Computed values

[PBE0-D4//rev-vdW-DF2] sublimation 1/2 In2(C6H12NO)2(Me)4(s) → InC8H18NO(g) (C6H12NO has SMILES CC([O-])=NC(C)(C)C), molecular crystal, space group P-1, hypothetical packing copied from the Al analogue (remark: the same calculation in rev-vdW-DF2 missed its lab check on differences between like compounds): static energy of sublimation ΔE_sub, phonons and molecular vibrations excluded = 97.6 kJ/mol, sublimation enthalpy ΔH_sub at 298 K = 91.9 kJ/mol
[scalar-relativistic PBE0] scandium–silver neutral-atom pair in isolation, lowest-energy state found, zero impact parameter, as a function of c.m. collision energy (remark: not checked against measurements): minimum internuclear distance at a collision energy of 1 eV = 1.989 Å, minimum internuclear distance at a collision energy of 3 eV = 1.833 Å, minimum internuclear distance at a collision energy of 10 eV = 1.584 Å, minimum internuclear distance at a collision energy of 30 eV = 1.331 Å, minimum internuclear distance at a collision energy of 100 eV = 1.050 Å, minimum internuclear distance at a collision energy of 300 eV = 0.815 Å
[DFT (PBEsol)] cubic Rh (Fm-3m), N interstitial at the 1/2⟨110⟩ edge dislocation, b = 1/2⟨110⟩, line direction ⟨112⟩, slip plane (111), defect spacing of 9.3 Å along the line (remark: the same calculation in r2SCAN missed its lab check in other metals): defect–dislocation binding energy, positive for attraction = 1.10 eV
[DFT-LDA] single-layer ZrSe2 stacked on single-layer GaSe in the parallel AbbA BcA arrangement, stacking order: bottom → top, anions: uppercase, in-plane lattices: strained to match (remark: not checked against measurements): vertical separation between the closest atomic planes of neighboring layers = 2.950 Å, potential step (top vacuum minus bottom vacuum) = -144.1 mV, in-plane rigid-layer mode frequency = 16.3 1/cm, ω_LBM (rigid layers) = 32.3 1/cm
[transition-state theory with Eckart tunneling on ωB97M-V//ωB97X-D3(BJ)] the gas-phase ligand exchange TaI5 + Al(C2H5)3 → Ta(C2H5)I4 + Al(C2H5)2I (remark: not checked against measurements; overstated, as the saddle lies below the reactants): log₁₀[k_∞(100 °C)/(cm³ molec⁻¹ s⁻¹)] = -12.2, log₁₀[k_∞(200 °C)/(cm³ molec⁻¹ s⁻¹)] = -13.1, log₁₀[k_∞(300 °C)/(cm³ molec⁻¹ s⁻¹)] = -13.7, log₁₀[k_∞(400 °C)/(cm³ molec⁻¹ s⁻¹)] = -14.1
[optB88-vdW//r²SCAN+rVV10] clean Ru(0001) surface, reaction Ru(dmbd)(CO)3 → C9H9O3Ru* + H* (by C-H scission; Ru(dmbd)(CO)3 = tricarbonyl(2,3-dimethylbutadiene)ruthenium) at a full inhibitor layer of (dimethylamino)trimethylsilane (bound by SiMe3(NMe2) → SiC5H14N* + ½ H2; 1.9 per nm²), 1.57 nm² supercell (remark: not checked against measurements; the inhibitors move aside, over an unknown barrier): energy of the transition state with respect to the separated reactants = 0.65 eV, activation energy E_a referenced to the adsorbed state = 1.31 eV, shift of the transition-state energy by the inhibitor, inhibited less uninhibited surface, each at its best site = 3.52 eV, ΔE_rxn (separated reactants → adsorbed products) = -0.14 eV
[PBEsol + transition-state theory with r²SCAN vibrations] cubic Al2Lu (Fd-3m), Al_i (remark: the same calculation in r2SCAN missed its lab check on diffusion in compounds): log10 D_d (D_d in cm²/s, diffusivity of the defect itself, T = 300 °C) = -4.2
[r2SCAN meta-GGA] As-doped Ge (Fd-3m, 6.8×10²⁰ cm⁻³, 1.56 at.% substitutional As), non-SOC calculation, ordered array of neutral impurities, host at its undoped r2SCAN lattice constants, conduction band edge defined at L (remark: the same calculation in HSE06 missed its lab check; the band edge that is followed isn't the host's outermost in this method): calculated band gap change of the undoped host at the same electron concentration in a jellium background = -0.007 eV
[RPBE ΔSCF on r²SCAN+rVV10 geometries] TiN(111), with a full layer of O in the places of the next N, and H on one O in three, O atom (bonded to Ti of the surface) of reacted N2O (split into N2 (with no bond to the surface) and O (on Ti)), coverage 1.08 per nm² (remark: its lab check passed, but had no case like this; an idealized termination; other products may be lower): O 1s binding energy (referenced to the Fermi level, calibrated to one measured line) = 529.19 eV
[DD-r²SCAN] c-In2O3, N_i, lowest-energy structure taken separately for each charge (remark: not checked against measurements): E(+2/+1) - E_VBM = 2.36 eV, pressure coefficient of the energy separation from the VBM up to the (+2/+1) level = -10 meV/GPa, pressure dependence of the (+2/+1) level depth below E_C, d(E_C − E_T)/dP = 46 meV/GPa
[transition-state theory on HSE06-D3(BJ)//r²SCAN+rVV10] amorphous Al2O3 with 7.2 OH per 100 Å² of surface, MoCl5 adsorbed on a full inhibitor layer of HCOOH (bound by HCOOH + OH* → CHO2* + H2O; 4.5 per nm²), less one molecule per cell,, 1.11 nm² supercell (remark: not checked against measurements; one patch of a glass that a learned potential made; the slab has a lower form; with estimated vibrations): E_a(molecular desorption, 400 °C) in the Arrhenius rate law = 1.59 eV, log10[k_des,mol (s⁻¹)] at 250 °C = 2.1, log10[k_des,mol (s⁻¹)] at 400 °C = 5.6, log10[k_des,mol (s⁻¹)] at 550 °C = 7.7
[LAK on r²SCAN geometries] melt-quenched amorphous InGaZnO4 (quench rate 3 K/ps), In atom (bonded to 6 O at 2.04 to 2.37 Å), quenched, defect-free, sample ID 1 (remark: such values missed their lab check, which had only other elements; a learned potential made the glass; the sign means little, as η is near 1): C_Q(¹¹⁵In) = 165 MHz
[r²SCAN-D4/SMD//B3LYP-D4] the aqueous cleavage of the Ge-Ge bond of GeHF2-GeH3 (a cluster model of germanium) by F⁻, 3 further explicit waters, etchant at 1 mol/L, associative path (remark: this method missed its lab check; B3LYP-D4 and ωB97M-V disagree, so the saddle may be misplaced; ωB97M-V's barriers for Ge and SiGe are far above those from measured etch rates): largest free energy barrier at 25 °C measured from the reactants or any preceding minimum = 113.9 kJ/mol, common logarithm of the transition-state theory (TST) rate per bond per second in 1 molar etchant at 25 °C = -7.2
[r²SCAN ΔSCF on r²SCAN+rVV10 geometries] Si(100)-(2×1), with one H on each dimer atom, surface Si atom (bonded to 3 Si, and to C of the adsorbate; level with the adsorbate-free surface's top heavy atom) beside reacted CH2 (turned into CH3 (with H from the slab, on Si)), coverage 0.85 per nm² (remark: other products may be lower): Si 2p3/2 XPS binding energy referred to the vacuum level of the surface before adsorption and calibrated to a single measured peak = 104.14 eV, Si 2p3/2 binding energy shift relative to the substrate peak = 0.29 eV, Si 2p3/2 XPS shift due to initial-state effects, measured from the substrate's own peak = 0.03 eV, final-state contribution to the Si 2p3/2 core-level shift relative to the substrate peak = 0.26 eV
[r²SCAN on r²SCAN+rVV10 geometries] clean AlN(10-10) slab, surface Al atom (bonded to 3 N, and to O of the adsorbate; 0.1 Å above the adsorbate-free surface's top heavy atom) beside intact adsorbed acetylacetone (enol), surface concentration Γ = 1.08 nm⁻² (remark: at best metastable, as a reacted form is lower): Bader charge on Al in the ground state = 2.43 e, q_Bader(Al) with the core hole (hole charge included) = 2.75 e
[r2SCAN meta-GGA] AlN, layered hexagonal, buckling suppressed by constraint, cation-site dopants Zn (12.5%) and Si (12.5%), unstressed, disorder represented by a single Al36Zn6Si6N48 quasirandom cell (remark: not checked against measurements): relative energy with respect to the wurtzite phase = 298.2 meV per formula unit